Crystal  Case  Functional  Remark  Result
MoI(ads) on Mo(321)  -  rev-vdW-DF2  some starts fell apart, so it may be short-lived  net adsorbate charge (Bader partitioning of the electron density) -0.40 e; change in work function due to adsorption of one adsorbate per 1.11 nm² -0.09 eV; highest harmonic wavenumber of the adsorbate 217 cm⁻¹
atomic I adsorbed on Al/Ni-terminated NiAl(110) precovered with 4.3 I per nm²  slab area 0.94 × 10⁻¹⁴ cm² per cell  rev-vdW-DF2  -  net adsorbate charge (Bader partitioning of the electron density) -0.40 e; ΔWF on adsorption 0.18 eV; highest harmonic wavenumber of the adsorbate 108 cm⁻¹
CHCHCCC(ads) on NiSi(111) with Ni/Si termination  -  rev-vdW-DF2  -  net adsorbate charge (Bader partitioning of the electron density) -3.43 e; change in work function due to adsorption of one adsorbate per 1.16 nm² -0.37 eV; highest harmonic wavenumber of the adsorbate 3041 cm⁻¹
CH3C(CH)N(ads) on W(110)  -  rev-vdW-DF2  -  net adsorbate charge (Bader partitioning of the electron density) -1.43 e; change in work function due to adsorption of one adsorbate per 1.14 nm² -0.46 eV; highest harmonic wavenumber of the adsorbate 3037 cm⁻¹
Hf(NEtMe)4 adsorbed on TiN(111), with a full layer of O in the places of the next N, and H on one O in three  non-dissociative adsorption, θ = 0.62 nm⁻²  r2SCAN+rVV10  an idealized termination; at best metastable, as a reacted form is lower in r2SCAN+rVV10  Bader net charge on the adsorbed molecule or its fragments 0.10 e; adsorbate-induced work-function shift, Δφ -0.27 eV
amorphous HfO2 bearing 6.7 OH per nm², with adsorbed CHF3  non-dissociative adsorption, θ = 0.84 nm⁻²  r2SCAN+rVV10  one small patch, and a learned potential made the glass  Bader net charge on the adsorbed molecule or its fragments -0.04 e; adsorption-induced vacuum level shift 0.14 eV
hexafluorobutadiene adsorbed on Si(100)-(2×1), with one H on each dimer atom  coverage 0.85 per nm², intact  r2SCAN+rVV10  at best metastable, as a reacted form is lower in r2SCAN+rVV10  Bader net charge on the adsorbed molecule or its fragments -0.04 e; adsorption-induced vacuum level shift -0.18 eV
C2H4 adsorbed on amorphous SiO2 with 4.1 OH per nm²  coverage 0.69 per nm², intact  r2SCAN+rVV10  one small patch, and a learned potential made the glass; the surface is metastable, as it has a lower form; at best metastable, as a reacted form is lower in r2SCAN+rVV10  Bader net charge on the adsorbed molecule or its fragments 0.05 e; adsorption-induced vacuum level shift -0.05 eV
MoOCl4 adsorbed on 4H-SiC(0001), with one OH on each top Si atom  coverage 1.02 per nm², intact  r2SCAN+rVV10  the gap nearly closes, so it's sensitive to the cell and method; an idealized termination  Bader net charge on the adsorbed molecule or its fragments -0.07 e; adsorption-induced vacuum level shift 0.46 eV
Rh(C2H4)2Cp adsorbed on Rh(111) precovered with 5.1 O per nm²  slab area 1.57 × 10⁻¹⁴ cm² per cell  rev-vdW-DF2  -  net adsorbate charge (Bader partitioning of the electron density) 0.40 e; ΔWF on adsorption -1.37 eV; highest harmonic wavenumber of the adsorbate 3156 cm⁻¹
cyclo-C(CH2CH3)CH2CH2CH2CH2CH2 adsorbed on Ru(0001)  -  rev-vdW-DF2  -  net adsorbate charge (Bader partitioning of the electron density) -0.15 e; change in work function due to adsorption of one adsorbate per 1.02 nm² -1.26 eV; highest harmonic wavenumber of the adsorbate 3021 cm⁻¹
EtSH adsorbed on bare α-Al2O3(0001)  non-dissociative adsorption, θ = 0.73 nm⁻²  r2SCAN+rVV10  -  Bader net charge on the adsorbed molecule or its fragments 0.03 e; adsorption-induced vacuum level shift -0.51 eV
NbCl5 precursor or reactant on an unpassivated monoclinic ZrO2(-111) surface  non-dissociative adsorption, θ = 0.75 nm⁻²  r2SCAN+rVV10  -  Bader net charge on the adsorbed molecule or its fragments -0.33 e; adsorption-induced vacuum level shift 0.77 eV
MeCp adsorbed on Si-terminated PtSi(011) (axes b < a < c)  -  rev-vdW-DF2  -  net adsorbate charge (Bader partitioning of the electron density) -1.07 e; change in work function due to adsorption of one adsorbate per 1.58 nm² -0.46 eV; highest harmonic wavenumber of the adsorbate 3088 cm⁻¹
NH3 on β-Si3N4(0001) with surface coverages of 6.0 OH/nm² and 6.0 NH/nm²  non-dissociative adsorption, θ = 0.67 nm⁻²  r2SCAN+rVV10  the surface is metastable, as it has a lower form  Bader net charge on the adsorbed molecule or its fragments 0.08 e; adsorption-induced vacuum level shift -0.54 eV
W(CO)6 adsorbed on bare RuAl(110)  coverage 1.00 per nm², intact  r2SCAN+rVV10  at best metastable, as a reacted form is lower in r2SCAN+rVV10  Bader net charge on the adsorbed molecule or its fragments -2.33 e; adsorbate-induced work-function shift, Δφ 0.53 eV